## SnSeO5 in C2/c
DFT-r2SCAN results
lattice parameter a: 6.996 Å
lattice parameter b: 8.791 Å
c lattice constant: 7.185 Å
density: 4.582 g/cm³
nearest-neighbor distance averaged over all atoms: 1.733 Å
lattice parameter β (conventional cell): 114.4 deg

## HfLaNO2 in Pmma, at 2.5 GPa
PET-OMat-S+D3(BJ) (machine-learned potential) results
mean atomic volume: 14 A^3/atom

## Cu4Pt5Co in P4/mmm
DFT-r2SCAN results
lattice parameter a: 2.738 Å
c lattice constant: 17.96 Å
density: 15.89 g/cm³
nearest-neighbor distance averaged over all atoms: 2.634 Å

## 1T-PdSe2, -1% uniaxial strain along [1-100]
HSEsol results
density of states N(E) averaged over approximately E_F ± 0.2 eV: 0.285 states/eV per atom
average electron speed at the Fermi level: 5.726 10⁵ m/s
ΔE vs. the undeformed cell: 0.657 meV atom⁻¹
tension-positive uniaxial stress: -1.123 GPa

## C6H10N2O4 in Ibam
DD-r2SCANH results
calculated direct band gap: 3.802 eV

## CaInAlF6 in P312
DFT-PBEsol results
lowest zone-centre optic mode frequency (negative when imaginary): 48.05 cm-1

## Fe5CrSi2 in I4/mmm
DFT-PBEsol results
remark: doubtful
density of states N(E) averaged over approximately E_F ± 0.2 eV: 0.926 states/eV per atom
spin polarization near E_F: 2.30 %
VRH shear modulus G: 119.3 GPa
Young's modulus (Voigt–Reuss–Hill average): 308.3 GPa
second-order elastic constant C11: 416.5 GPa
second-order elastic constant C12: 69.74 GPa

## Fe2PtNi4 in Imm2
DFT-r2SCAN results
enthalpy of formation: -0.1 eV atom⁻¹